Calculations on Mn₄WV₃ (#47) with DFT-r2SCAN yield a magnetization M of 0.24 μB per atom.